Simulation summary

When cyclo[CH(O)CHCHCHCHCH]* → CHCHCHCHCHCHO* on Rh(100) is calculated with rev-vdW-DF2 (remark: this method missed its lab check), the reaction barrier measured from the adsorbed reactant is 0.92 eV.
When the reaction NH* → H* + N* on Ir(211) precovered with 9.1 NH per nm² (1.09 nm² cell) is calculated with r²SCAN+rVV10//rev-vdW-DF2 (remark: the same calculation in rev-vdW-DF2 missed its lab check on clean surfaces' barriers; the barrier may be too high, as the path starts above the reactants' lowest state; the layer rearranges into a higher form than its reference, and a lower one may exist), the reaction barrier measured from the adsorbed reactant is 1.25 eV and the coverage-induced shift of the transition-state energy from its clean-surface value, both relative to the gas phase is 1.33 eV.
We ran r²SCAN+rVV10//rev-vdW-DF2 on (CH3)2NNH2(a) → CH3N(CH2)NH2(a) + H(a) on the Mo(110) surface with a preadsorbed oxygen density of 10.7 atoms/nm² (slab cell with a surface area of 1.12 nm²) (remark: the same calculation in rev-vdW-DF2 missed its lab check on clean surfaces' barriers; the layer rearranges into a higher form than its reference, and a lower one may exist; the layer has a lower arrangement that the search missed; the barrier may be too high, as the path starts above the reactants' lowest state) and found that its reaction barrier measured from the adsorbed reactant is 1.62 eV.
When CH3OH(a) → CH3O(a) + H(a) on the Ru(0001) surface with a preadsorbed oxygen density of 11.8 atoms/nm² (slab cell with a surface area of 1.02 nm²) is calculated with r²SCAN+rVV10//rev-vdW-DF2 (remark: the same calculation in rev-vdW-DF2 missed its lab check on clean surfaces' barriers), the reaction barrier measured from the adsorbed reactant is 1.40 eV, the reverse activation barrier from the separately adsorbed products is 1.05 eV, the transition-state energy relative to the gas-phase reactant is 0.43 eV and the coverage-induced shift of the transition-state energy from its clean-surface value, both relative to the gas phase is 0.55 eV.